Calculated properties

Calculations on a sheet of TaNbTe2Se2 with PBEsol yield a work function of 5.17 eV.
Calculations on a sheet of HfZrVSe6 (+2% biaxial strain in its plane) with HSE06 (remark: doubtful: this k-mesh is coarse for a metal) yield a work function of 5.66 eV.
With PBE, we obtain for a 2D sheet of ZrTiTe4 a work function of 4.90 eV.
Calculations on a 2D sheet of NbSSe with rSCAN (remark: doubtful) yield a work function of 5.84 eV.
Calculations on a 2D sheet of VHfS2Se2 (+2% uniaxial strain along a shortest lattice vector) with PBEsol (remark: doubtful) yield a work function of 5.49 eV.
Calculations on a sheet of PtS with rev-vdW-DF2 yield a work function of 5.29 eV.
Calculations on a 2D sheet of Ta2PdSe6 (-0.8% uniaxial strain in its plane, at right angles to a shortest lattice vector) with PBEsol yield a work function of 5.13 eV.
With HSE03, we obtain for a sheet of Ti2SSe3 (remark: doubtful: this k-mesh is coarse for a metal) a work function of 5.27 eV.
Calculations on a sheet of LuLaTe6 (-0.75% biaxial strain in its plane) with PBE (remark: doubtful) yield a work function of 4.88 eV.
With WC, we obtain for a sheet of HfNbSe2Te2 (remark: doubtful) a work function of 4.91 eV.
With HSE03, we obtain for a 2D sheet of WSe2 (on the lattice of PtSe2) (remark: doubtful: this k-mesh is coarse for a metal) a work function of 5.15 eV.
Calculations on a 2D sheet of ZrSnSe3Te (+1.5% biaxial strain in its plane) with r²SCAN+rVV10+SOC (remark: doubtful) yield a work function of 5.57 eV.